First-principles data

compound & space group & functional & remark & result \\
\hline
TiN(001) in contact with Ta-terminated TaN(10−11) (tungsten carbide structure) & - & r2SCAN+rVV10 & - & reversible work per unit area to separate the interface into two free surfaces 2.65 J/m^2; work of adhesion W_ad (at most 2γ_metal) 2.65 J/m^2; wetting angle θ 60.7 deg; equilibrium interface separation d_eq 2.25 angstrom \\
P3121 B2O3(01-11) on F-43m InP(110) & - & r2SCAN+rVV10 with HSE06 band edges & - & VBO (B₂O₃ relative to InP) -3.75 eV; CBO (B₂O₃ relative to InP) 3.38 eV \\
Sn(100) in contact with HfC(001) (rock salt structure) & - & r2SCAN+rVV10 & - & reversible work per unit area to separate the interface into two free surfaces 1.34 J/m^2; work of adhesion W_ad (at most 2γ_metal) 1.19 J/m^2; wetting angle θ 0 deg; equilibrium interface separation d_eq 2.52 angstrom \\
film of Sr₂Nb₂O₇(010) on BeTe(110) & - & r2SCAN+rVV10 & - & work per unit area to separate the interface into two free surfaces 1.04 J/m^2; closest atomic contact across the interface 1.61 angstrom; interface dipole Δ -1.67 eV \\
film of BaCu₂O₂(001) on CaF₂(110), coincidence cell 2 & - & r2SCAN+rVV10 & - & work per unit area to separate the interface into two free surfaces 0.944 J/m^2; closest atomic contact across the interface 2.25 angstrom; interface dipole Δ 0.275 eV \\
film of SiO₂(100) [P4₁2₁2] on hexagonal CdSe(11-20) & - & r2SCAN+rVV10 & - & work per unit area to separate the interface into two free surfaces 1.04 J/m^2; closest atomic contact across the interface 2.15 angstrom; interface dipole Δ 2.46 eV \\
film of Hf₂S(10-12) on TiSe(10-10) & - & r2SCAN+rVV10 & - & work per unit area to separate the interface into two free surfaces 2.55 J/m^2; closest atomic contact across the interface 2.54 angstrom; contact potential across the interface -0.0413 eV \\
NbB(010)/MgF₂(100) Schottky contact & - & r2SCAN+rVV10 with HSE06 band edges & this method failed a lab check: a barrier's change between two metals on one substrate & Φ_Bn 2.29 eV; Φ_Bp 7.34 eV \\
BeSe(110)/K₃AuO(110) & - & r2SCAN+rVV10 with HSE06 band edges & - & VBO (BeSe relative to K₃AuO) -2.46 eV; CBO (BeSe relative to K₃AuO) -0.531 eV \\
film of ZrSi₂(010) on RbGeI₃(100) & - & r2SCAN+rVV10 & this method failed a lab check: work of separation & work per unit area to separate the interface into two free surfaces 1.55 J/m^2 \\
Cmcm NiB(010) on Cm AlGa3N4(010) [wurtzite (11-20)] & - & r2SCAN+rVV10 with HSE06 band edges & this method failed a lab check: a barrier's change between two metals on one substrate & Φ_Bn 1.77 eV; Φ_Bp 1.96 eV \\
orthorhombic In₂AlP₃ & Imm2, #44 & HSE06 with spin-orbit coupling where it matters, over all directions & - & conduction-band effective mass 0.21 m_0 \\
Cu(111) on MgCO3(10−14) (calcite structure) & - & r2SCAN+rVV10 & this method failed a lab check: a work of adhesion's change between two substrates & reversible work per unit area to separate the interface into two free surfaces 0.520 J/m^2; work of adhesion W_ad (at most 2γ_metal) 0.524 J/m^2; wetting angle θ 136 deg \\
film of CoSi₂(111) on hexagonal CdS(11-20) & - & r2SCAN+rVV10 & - & closest atomic contact across the interface 2.26 angstrom; interface dipole Δ 0.517 eV \\
film of W₂C(010) on Ba₄Sb₂O(101) & - & r2SCAN+rVV10 & - & closest atomic contact across the interface 2.70 angstrom \\
Pm-3n Mo3Ga(100) on Pnna GeAsSe(001) & - & r2SCAN+rVV10 with HSE06 band edges & this method failed a lab check: a barrier's change between two metals on one substrate & Φ_Bn 1.37 eV; Φ_Bp 0.906 eV \\
interface of GaSb₀.₁₈₇₅As₀.₈₁₂₅ with Ga₀.₅In₀.₅As, (001) orientation, at the in-plane lattice constant of InP & - & HSE06 + SOC & - & CBO (Ga0.5In0.5As relative to GaSb0.1875As0.8125) -0.209 eV; VBO (GaSb0.1875As0.8125 relative to Ga0.5In0.5As) 0.270 eV; calculated band gap E_g of GaSb0.1875As0.8125 0.590 eV; calculated band gap E_g of Ga0.5In0.5As 0.652 eV \\
tetragonal Zn₂AsI & I-42d, #122 & r2SCAN+rVV10 & - & total magnetic moment per atom 0.0 μB per atom \\
Au(111) in contact with AlF₃(10−10) (rhombohedral trifluoride structure) & - & r2SCAN+rVV10 & - & equilibrium interface separation d_eq 2.84 angstrom \\
bilayer with BiOCl on top of GeS & - & r2SCAN+rVV10 with HSE06 band edges & this method failed a lab check: barrier for holes & VBO (GeS relative to BiOCl) 2.69 eV \\
WSe₂(0001)/BaSiF₆(11-20) & - & r2SCAN+rVV10 with HSE06 band edges & - & VBO (WSe₂ relative to BaSiF₆) 5.37 eV; CBO (WSe₂ relative to BaSiF₆) -3.53 eV \\
film of AgAlS₂(101) on BaTe₃(001) & - & r2SCAN+rVV10 & - & work per unit area to separate the interface into two free surfaces 0.542 J/m^2; closest atomic contact across the interface 2.73 angstrom; interface dipole Δ 0.210 eV \\
KTbS₂(0001)/BaSnO₃(100), coincidence cell 3 & - & r2SCAN+rVV10 with HSE06 band edges & 4f levels left out & VBO (KTbS₂ relative to BaSnO₃) 2.09 eV; CBO (KTbS₂ relative to BaSnO₃) 2.65 eV \\
Mo₃Te₄(11-20)/Cu₂CdSiTe₄(103) Schottky contact & - & r2SCAN+rVV10 with HSE06 band edges & this method failed a lab check: a barrier's change between two metals on one substrate & Φ_Bn 0.756 eV; Φ_Bp 0.384 eV \\